Computed values

compound & space group & case & method & substitution energy [eV] \\
\hline
LaCu2SnSb & Cmme & Pd substituting for Cu (5-fold site), 1 in 12 & hybrid DFT (HSE06) & -1.16 \\